Relaxed structures from a DFT study of the aqueous equilibrium [Ni(C2H3O2)2(H2O)3] + C2H3O2⁻ ⇌ [Ni(C2H3O2)3(H2O)3]⁻; ligand, in any protonation state: acetate

They can include metastable forms and fragments. Learned potentials proposed many of the starting structures.

A dissolved species (6 C, 15 H, 1 Ni and 9 O atoms, charge -1, triplet), relaxed in B3LYP-D4 in a continuum of water:
31
pbc="F F F"
Ni -0.078 -0.314 0.386
O -0.087 1.051 -1.174
C 0.885 1.396 -1.919
C 0.621 2.495 -2.928
O 2.045 0.902 -1.843
H -0.405 2.435 -3.315
H 1.344 2.458 -3.754
H 0.731 3.465 -2.416
O -0.715 -1.815 -0.897
C -1.905 -2.133 -1.214
C -2.077 -3.307 -2.155
O -2.935 -1.552 -0.77
H -1.246 -3.363 -2.872
H -2.067 -4.233 -1.555
H -3.037 -3.254 -2.686
O 0.681 1.187 1.598
C 0.98 1.141 2.833
C 1.61 2.381 3.434
O 0.808 0.127 3.567
H 1.479 2.408 4.524
H 2.691 2.356 3.216
H 1.198 3.291 2.976
O -0.209 -1.676 2.001
O -2.052 0.281 0.846
O 1.906 -0.935 -0.013
H 0.199 -1.092 2.716
H 0.403 -2.417 1.88
H -2.226 1.164 0.486
H -2.537 -0.364 0.24
H 1.896 -1.806 -0.439
H 2.1 -0.276 -0.752

A dissolved species (6 C, 13 H, 1 Ni and 8 O atoms, charge -1, triplet), relaxed in B3LYP-D4 in a continuum of water:
28
pbc="F F F"
Ni 0.154 -0.126 -0.434
O 0.043 -1.274 -2.246
C 1.031 -0.623 -2.71
C 1.531 -0.89 -4.104
O 1.57 0.278 -1.994
H 0.967 -0.247 -4.799
H 1.356 -1.936 -4.39
H 2.597 -0.639 -4.194
O 0.667 1.301 0.942
C 1.536 1.242 1.872
C 1.751 2.502 2.684
O 2.232 0.221 2.126
H 2.24 2.28 3.642
H 2.404 3.176 2.106
H 0.799 3.024 2.852
O -1.321 -0.996 0.688
C -2.551 -0.674 0.784
C -3.392 -1.499 1.735
O -3.083 0.281 0.155
H -4.461 -1.273 1.627
H -3.08 -1.272 2.768
H -3.213 -2.571 1.567
O -1.165 1.291 -1.275
O 1.486 -1.548 0.379
H 0.975 -2.25 0.812
H -1.997 1.027 -0.77
H -0.931 2.174 -0.95
H 1.856 -0.981 1.126

A dissolved species (6 C, 11 H, 1 Ni and 7 O atoms, charge -1, triplet), relaxed in B3LYP-D4 in a continuum of water:
25
pbc="F F F"
Ni -0.417 0.08 0.074
O -0.76 -1.963 0.505
C -0.306 -2.289 -0.64
C -0.289 -3.73 -1.069
O 0.101 -1.374 -1.42
H -1.265 -3.962 -1.527
H 0.494 -3.907 -1.818
H -0.154 -4.394 -0.204
O -0.44 1.882 -1.036
C -1.639 1.656 -1.4
C -2.342 2.6 -2.336
O -2.216 0.605 -0.983
H -2.131 2.277 -3.369
H -1.965 3.624 -2.214
H -3.429 2.566 -2.182
O 1.508 0.069 0.737
C 1.966 0.46 1.861
C 3.458 0.317 2.067
O 1.252 0.932 2.788
H 3.999 0.733 1.204
H 3.787 0.812 2.99
H 3.707 -0.755 2.124
O -1.151 0.922 1.826
H -1.489 1.821 1.692
H -0.28 1.019 2.33

A dissolved species (6 C, 9 H, 1 Ni and 6 O atoms, charge -1, triplet), relaxed in B3LYP-D4 in a continuum of water:
22
pbc="F F F"
Ni 0.024 -0.005 -0.005
O -0.584 1.995 -0.318
C 0.302 2.114 -1.224
C 0.442 3.394 -1.996
O 1.044 1.113 -1.481
H 0.155 4.255 -1.377
H 1.466 3.514 -2.374
H -0.242 3.35 -2.86
O -0.849 -0.455 1.866
C 0.205 -0.043 2.448
C 0.298 -0.024 3.947
O 1.166 0.383 1.732
H 1.338 -0.155 4.274
H -0.049 0.962 4.299
H -0.347 -0.794 4.39
O 0.575 -1.991 -0.477
C -0.443 -2.084 -1.234
C -0.755 -3.368 -1.947
O -1.209 -1.074 -1.347
H -1.313 -3.175 -2.873
H -1.389 -3.982 -1.285
H 0.164 -3.931 -2.159

A dissolved species (6 C, 15 H, 1 Ni and 9 O atoms, charge -1, triplet), relaxed in B3LYP-D4 in a continuum of water:
31
pbc="F F F"
Ni -0.179 -0.246 0.44
O 1.556 -1.359 0.667
C 1.862 -2.473 0.137
C 3.251 -3.008 0.418
O 1.094 -3.132 -0.62
H 3.959 -2.498 -0.257
H 3.309 -4.088 0.23
H 3.554 -2.782 1.45
O -1.841 0.98 0.232
C -2.917 0.999 0.912
C -3.985 1.98 0.474
O -3.147 0.24 1.895
H -4.718 2.155 1.273
H -4.511 1.551 -0.395
H -3.534 2.929 0.154
O 0.617 0.662 -1.245
C 1.367 1.688 -1.308
C 1.769 2.154 -2.692
O 1.765 2.337 -0.3
H 0.901 2.648 -3.158
H 2.601 2.869 -2.65
H 2.039 1.295 -3.324
O -1.023 -1.237 2.109
O 0.686 1.168 1.756
O -1.055 -1.693 -0.827
H -1.914 -0.762 2.13
H -1.221 -2.162 1.899
H 1.149 1.73 1.059
H -0.009 1.734 2.127
H -1.139 -1.336 -1.725
H -0.283 -2.342 -0.86

A dissolved species (6 C, 11 H, 1 Ni and 7 O atoms, charge -1, triplet), relaxed in B3LYP-D4 in a continuum of water:
25
pbc="F F F"
Ni -0.114 0.085 -0.409
O -1.444 2.43 1.489
C -0.826 1.532 2.123
C -0.71 1.634 3.629
O -0.257 0.533 1.573
H -1.446 2.338 4.04
H 0.302 1.997 3.876
H -0.829 0.644 4.093
O 1.804 0.871 -0.84
C 1.727 0.434 -2.034
C 2.88 0.606 -2.983
O 0.674 -0.176 -2.394
H 2.534 0.614 -4.025
H 3.441 1.522 -2.754
H 3.561 -0.252 -2.852
O 0.33 -1.957 0.093
C -0.898 -2.239 -0.067
C -1.389 -3.651 0.089
O -1.704 -1.309 -0.395
H -1.296 -4.156 -0.887
H -2.446 -3.669 0.385
H -0.775 -4.2 0.816
O -1.167 1.777 -0.999
H -1.339 2.18 -0.089
H -0.612 2.412 -1.478

A dissolved species (6 C, 13 H, 1 Ni and 8 O atoms, charge -1, triplet), relaxed in B3LYP-D4 in a continuum of water:
28
pbc="F F F"
Ni 0.501 0.476 0.152
O -0.891 -1.071 -0.384
C 0.007 -1.621 -1.096
C -0.306 -2.862 -1.886
O 1.16 -1.091 -1.156
H 0.604 -3.444 -2.083
H -1.052 -3.478 -1.367
H -0.734 -2.553 -2.854
O 1.152 -0.621 1.762
C 0.448 -0.904 2.789
C 1.016 -1.942 3.735
O -0.679 -0.397 3.034
H 2.113 -1.88 3.776
H 0.59 -1.839 4.742
H 0.751 -2.94 3.348
O -0.05 1.583 -1.489
C -1.2 2.108 -1.664
C -1.493 2.644 -3.051
O -2.088 2.178 -0.774
H -1.752 1.792 -3.702
H -2.337 3.345 -3.04
H -0.602 3.127 -3.478
O -0.642 1.691 1.398
O 2.242 1.661 0.316
H -0.913 1 2.058
H -1.389 1.872 0.769
H 2.552 1.996 -0.541
H 2.994 1.171 0.686

A dissolved species (6 C, 9 H, 1 Ni and 6 O atoms, charge -1, triplet), relaxed in B3LYP-D4 in a continuum of water:
22
pbc="F F F"
Ni 0.016 0.004 0.024
O -2.071 0.133 -0.288
C -1.873 1.01 -1.189
C -3.023 1.59 -1.962
O -0.676 1.359 -1.443
H -3.94 1.589 -1.357
H -2.788 2.604 -2.309
H -3.195 0.954 -2.847
O 2.002 0.655 0.345
C 1.589 1.434 1.262
C 2.544 2.34 1.985
O 0.345 1.452 1.529
H 2.157 2.606 2.978
H 3.535 1.873 2.068
H 2.651 3.265 1.395
O 0.293 -1.768 -1.094
C 0.325 -2.437 -0.012
C 0.468 -3.931 -0.037
O 0.201 -1.814 1.091
H 0.939 -4.295 0.886
H 1.041 -4.254 -0.917
H -0.541 -4.37 -0.106

A dissolved species with 12 outer waters (6 C, 39 H, 1 Ni and 21 O atoms, charge -1, triplet), relaxed in B3LYP-D4 in a continuum of water:
67
pbc="F F F"
Ni -0.136 0.078 -0.448
O -0.203 0.96 -2.329
C 0.748 1.438 -3.027
C 0.366 2.132 -4.313
O 1.963 1.357 -2.69
H 1.246 2.523 -4.838
H -0.331 2.955 -4.089
H -0.167 1.421 -4.964
O -0.922 -1.635 -1.359
C -2.139 -1.971 -1.538
C -2.386 -3.318 -2.177
O -3.119 -1.257 -1.189
H -1.7 -3.477 -3.021
H -2.173 -4.099 -1.428
H -3.427 -3.419 -2.508
O 0.671 1.799 0.433
C 0.875 2.025 1.672
C 1.406 3.39 2.049
O 0.637 1.184 2.581
H 2.147 3.735 1.315
H 0.566 4.103 2.034
H 1.839 3.38 3.057
O -0.184 -0.964 1.366
O -2.028 0.826 0.046
O 1.855 -0.537 -0.83
H 0.089 -0.211 1.968
H 0.51 -1.659 1.506
H -2.215 1.682 -0.41
H -2.602 0.144 -0.393
H 1.838 -1.433 -1.262
H 2.084 0.127 -1.537
O 1.778 -2.684 2.087
H 1.543 -2.645 3.048
H 2.5 -2.026 1.942
O -3.072 -0.518 4.065
H -3.023 -1.006 3.204
H -3.502 0.324 3.853
O 2.578 4.09 -2.532
H 3.263 4.273 -1.872
H 2.554 3.111 -2.609
O 1.673 -4.695 0.268
H 1.756 -4.027 0.993
H 2.505 -5.192 0.284
O 1.374 -2.973 -1.892
H 0.445 -2.655 -1.779
H 1.506 -3.626 -1.165
O 0.88 -2.485 4.657
H 0.403 -1.618 4.743
H 1.541 -2.482 5.366
O -2.519 3.158 -1.384
H -1.595 3.493 -1.459
H -2.661 2.586 -2.166
O -2.749 0.975 -3.248
H -3.167 0.307 -2.677
H -1.796 0.931 -2.985
O -2.683 -1.958 1.778
H -1.763 -1.627 1.62
H -3.155 -1.728 0.96
O -0.446 -0.101 4.847
H -1.385 -0.233 4.569
H -0.059 0.469 4.154
O 0.106 4.029 -1.089
H 0.342 3.244 -0.542
H 0.891 4.155 -1.663
O 3.488 -0.666 1.358
H 4.376 -0.919 1.065
H 2.963 -0.557 0.526

A dissolved species with 12 outer waters (6 C, 39 H, 1 Ni and 21 O atoms, charge -1, triplet), relaxed in B3LYP-D4 in a continuum of water:
67
pbc="F F F"
Ni -0.31 -0.111 -0.002
O -0.094 0.95 -1.798
C 0.993 1.221 -2.403
C 0.928 2.195 -3.556
O 2.105 0.697 -2.103
H 0.462 1.688 -4.416
H 1.932 2.531 -3.845
H 0.297 3.056 -3.298
O -1.331 -1.59 -1.092
C -2.573 -1.713 -1.334
C -3 -2.855 -2.225
O -3.455 -0.952 -0.838
H -2.26 -3.034 -3.017
H -3.054 -3.764 -1.602
H -3.991 -2.67 -2.657
O 0.758 1.381 0.991
C 1.163 1.396 2.201
C 1.935 2.616 2.649
O 0.95 0.46 3.019
H 1.296 3.506 2.548
H 2.266 2.519 3.689
H 2.805 2.762 1.991
O -0.594 -1.23 1.749
O -2.059 0.929 0.454
O 1.527 -1.117 -0.323
H 0.001 -0.723 2.372
H -0.251 -2.159 1.672
H -2.107 1.846 0.08
H -2.737 0.383 -0.015
H 1.375 -2 -0.731
H 1.871 -0.519 -1.05
O -2.133 3.461 -0.602
H -1.167 3.653 -0.55
H -2.273 3.117 -1.515
O 4.041 1.703 -0.377
H 4.847 1.868 -0.888
H 3.371 1.435 -1.044
O 0.541 -3.477 -1.296
H -0.248 -2.888 -1.414
H 0.693 -3.922 -2.143
O -2.361 2.062 -2.99
H -3.173 1.517 -2.885
H -1.618 1.538 -2.61
O 3.957 -0.724 1.026
H 3.092 -1.001 0.652
H 4.104 0.152 0.602
O -2.66 -4.429 1.466
H -2.971 -3.509 1.665
H -2.972 -4.968 2.208
O 0.617 3.743 -0.358
H 0.739 2.89 0.131
H 0.894 4.429 0.267
O -3.293 -1.797 1.932
H -3.576 -1.476 1.055
H -2.352 -1.507 1.981
O 0.051 -3.849 1.44
H -0.889 -4.148 1.468
H 0.293 -3.893 0.492
O 3.49 -0.511 3.716
H 2.566 -0.186 3.682
H 3.717 -0.608 2.756
O 5.001 1.619 4.575
H 4.549 2.402 4.227
H 4.447 0.86 4.263
O -4.751 0.641 -2.635
H -5.023 0.127 -3.41
H -4.401 -0.025 -1.998

A dissolved species with 12 outer waters (6 C, 35 H, 1 Ni and 19 O atoms, charge -1, triplet), relaxed in B3LYP-D4 in a continuum of water:
61
pbc="F F F"
Ni 0.168 -0.406 -1.025
O -0.2 -2.488 -1.001
C -0.336 -2.509 -2.266
C -0.595 -3.792 -2.998
O -0.215 -1.412 -2.895
H -1 -4.557 -2.324
H -1.272 -3.62 -3.845
H 0.366 -4.151 -3.401
O -0.126 1.643 -1.501
C -1.378 1.52 -1.299
C -2.285 2.712 -1.306
O -1.828 0.36 -1.039
H -1.863 3.527 -1.907
H -2.382 3.061 -0.264
H -3.285 2.437 -1.666
O 2.173 -0.594 -1.361
C 3.133 -0.533 -0.528
C 4.534 -0.663 -1.073
O 2.96 -0.342 0.712
H 4.784 0.271 -1.602
H 5.261 -0.824 -0.269
H 4.584 -1.48 -1.806
O 0.355 -0.134 1.001
H 0.103 0.766 1.37
H 1.343 -0.213 1.1
O 0.962 3.679 0.071
H 1.787 3.283 0.434
H 0.648 3.029 -0.593
O -1.528 -1.671 2.314
H -1.48 -2.585 1.948
H -0.793 -1.185 1.872
O 2.901 -0.307 -4.081
H 2.132 -0.583 -4.62
H 2.616 -0.439 -3.151
O -0.291 2.185 2.076
H -0.051 2.862 1.407
H -1.268 2.2 2.2
O -2.954 1.805 2.705
H -3.249 1.147 2.025
H -2.703 1.229 3.465
O 0.554 -1.131 -5.477
H 0.175 -1.314 -4.582
H 0.664 -2.003 -5.886
O -4.895 3.669 3.253
H -4.22 2.971 3.067
H -5.727 3.184 3.354
O -3.547 -0.259 0.993
H -3.04 -0.004 0.19
H -2.917 -0.842 1.477
O -2.091 -0.115 4.532
H -1.909 -0.785 3.832
H -2.78 -0.51 5.085
O 3.208 2.466 1.228
H 3.138 2.585 2.187
H 3.123 1.5 1.095
O -1.236 -4.078 0.961
H -2.08 -4.449 0.663
H -0.875 -3.601 0.174
O 4.958 -0.448 2.608
H 4.276 -0.408 1.896
H 5.495 0.347 2.471

A dissolved species with 12 outer waters (6 C, 35 H, 1 Ni and 19 O atoms, charge -1, triplet), relaxed in B3LYP-D4 in a continuum of water:
61
pbc="F F F"
Ni -0.498 0.079 -0.343
O -0.803 -2.033 -0.286
C -0.471 -2.12 -1.517
C -0.374 -3.452 -2.192
O -0.186 -1.047 -2.128
H -0.483 -3.351 -3.279
H 0.627 -3.861 -1.977
H -1.119 -4.149 -1.785
O -0.617 2.018 -1.204
C -1.853 1.836 -1.47
C -2.667 2.923 -2.1
O -2.373 0.724 -1.148
H -2.042 3.556 -2.743
H -3.071 3.551 -1.289
H -3.511 2.504 -2.664
O 1.492 -0.015 0.099
C 2.113 0.759 0.905
C 3.601 0.903 0.708
O 1.534 1.404 1.82
H 3.765 1.517 -0.192
H 4.074 1.391 1.569
H 4.059 -0.079 0.524
O -0.976 0.722 1.553
H -1.581 1.514 1.578
H -0.073 1.058 1.828
O 0.551 -2.635 3.696
H -0.302 -2.145 3.55
H 1.227 -1.944 3.765
O 1.795 4.118 1.98
H 1.644 4.4 2.895
H 1.796 3.132 2.014
O 0.67 -3.876 1.221
H 0.684 -3.478 2.124
H 0.027 -3.32 0.734
O -0.464 4.349 0.368
H 0.335 4.311 0.946
H -0.357 3.606 -0.262
O 1.873 2.107 -2.661
H 1.011 2.085 -2.206
H 2.01 1.185 -2.975
O -3.193 -2.499 1.098
H -3.681 -1.668 0.893
H -2.398 -2.455 0.527
O -4.415 -0.044 0.526
H -4.358 0.517 1.315
H -3.745 0.328 -0.09
O 2.053 -0.536 -3.639
H 1.212 -0.78 -3.194
H 2.684 -1.223 -3.323
O 3.638 -2.616 -2.652
H 3.351 -3.43 -3.093
H 3.269 -2.677 -1.732
O -1.793 -1.333 3.218
H -2.324 -1.855 2.572
H -1.506 -0.556 2.686
O -2.475 2.955 1.591
H -2.643 3.275 2.49
H -1.786 3.563 1.219
O 2.705 -2.505 -0.112
H 2.05 -3.089 0.337
H 2.285 -1.617 -0.092
